{"formula": "CsScCdBr6", "sg": "P312, No. 149", "xc": "PBEsol", "bulk modulus [GPa]": 14}
{"formula": "RuCuAl", "sg": "P-3m1, No. 164", "xc": "PBEsol", "bulk modulus [GPa]": 196}
{"formula": "K2AuBr3Cl", "sg": "Amm2", "xc": "PBEsol", "bulk modulus [GPa]": 13}
{"formula": "ordered Sc0.5In0.25Al0.25N", "sg": "R-3m, No. 166", "xc": "PBEsol", "bulk modulus [GPa]": 213}
{"formula": "ordered Sn0.25Ge0.75S2", "sg": "P-4, No. 81", "xc": "PBEsol", "bulk modulus [GPa]": 19}
{"formula": "L12 Cu3Ag", "sg": "Pm-3m, No. 221", "xc": "PET-MAD-S 1.6 (machine-learned potential)", "bulk modulus [GPa]": 122}
{"formula": "CsLiSnCl6", "sg": "P312, No. 149", "xc": "MACE-MPA-0+D3(BJ) (machine-learned potential)", "bulk modulus [GPa]": 14}
{"formula": "AgCuAl2Te4", "sg": "I-42m, No. 121", "xc": "r2SCAN", "bulk modulus [GPa]": 53}
{"formula": "ordered TaVSi2Sb1.5P0.5", "sg": "I4mm, No. 107", "xc": "PBEsol", "bulk modulus [GPa]": 152}
{"formula": "Ag2ZnI4", "sg": "P-42m", "xc": "PET-MAD-S 1.6 (machine-learned potential)", "bulk modulus [GPa]": 17}
{"formula": "KBiSeTe", "sg": "R3m, No. 160", "xc": "PBEsol", "bulk modulus [GPa]": 31}
{"formula": "TiCo2ZnGe2", "sg": "P-3m1, No. 164", "xc": "MACE-MPA-0 (machine-learned potential)", "bulk modulus [GPa]": 144}
{"formula": "Na2BeGeSeS3", "sg": "P1", "xc": "PET-MAD-S 1.6 (machine-learned potential)", "bulk modulus [GPa]": 38}
{"formula": "Hf2PdPt3Au2", "sg": "C222, No. 21", "xc": "PBEsol", "bulk modulus [GPa]": 222}
{"formula": "ordered YSc0.5Ga0.5N2", "sg": "Pmmm, No. 47", "xc": "PET-MAD-S 1.6 (machine-learned potential)", "bulk modulus [GPa]": 169}
{"formula": "CoPd8", "sg": "I4/mmm, No. 139", "xc": "PET-OMat-S (machine-learned potential)", "bulk modulus [GPa]": 158}
{"formula": "GaSb3N3As", "sg": "P3m1, No. 156", "xc": "PET-OMAD-S (machine-learned potential)", "remark": "doubtful: the cell is unstable against strain in DFT", "bulk modulus [GPa]": 52}
{"formula": "Cu2MgSiO4", "sg": "C2/m, No. 12", "xc": "PBEsol", "bulk modulus [GPa]": 154}
{"formula": "Rh4NiPtAl6", "sg": "I4/mmm, No. 139", "xc": "SevenNet-0 (machine-learned potential)", "bulk modulus [GPa]": 188}
{"formula": "ZrPdGe", "sg": "P-62m", "xc": "PBEsol", "bulk modulus [GPa]": 165}
{"formula": "V8Cr3W", "sg": "C2/m, No. 12", "xc": "r2SCAN", "bulk modulus [GPa]": 217}
{"formula": "Li2TlGaTe4", "sg": "I-4, No. 82", "xc": "PET-OMat-S (machine-learned potential)", "bulk modulus [GPa]": 24}
{"formula": "SrAgAsO4", "sg": "Cmcm, No. 63", "xc": "MACE-MPA-0 (machine-learned potential)", "bulk modulus [GPa]": 71}
{"formula": "Pb5S4Se", "sg": "C2/m", "xc": "PBEsol", "bulk modulus [GPa]": 59}
{"formula": "MoPd3", "sg": "Pmm2, No. 25", "xc": "PBEsol", "bulk modulus [GPa]": 235}
{"formula": "Pd7Cu", "sg": "Fm-3m", "xc": "vdW-DF3-opt1", "bulk modulus [GPa]": 195}
{"formula": "ZrTi2NbGe2", "sg": "P4mm, No. 99", "xc": "PBEsol", "bulk modulus [GPa]": 153}
{"formula": "Nb4W2Mo3", "sg": "P-3m1, No. 164", "xc": "PBEsol", "bulk modulus [GPa]": 244}
{"formula": "KRbTe", "sg": "F-43m, No. 216", "xc": "PBEsol", "bulk modulus [GPa]": 13}
{"formula": "LiHfIrSi", "sg": "F-43m, No. 216", "xc": "LDA", "bulk modulus [GPa]": 188}
{"formula": "Cs2K2H3Br", "sg": "Pmmm, No. 47", "xc": "PET-MAD-S 1.6 (machine-learned potential)", "bulk modulus [GPa]": 12}
{"formula": "Y2NiGa", "sg": "P4/mmm, No. 123", "xc": "MACE-MPA-0 (machine-learned potential)", "bulk modulus [GPa]": 69}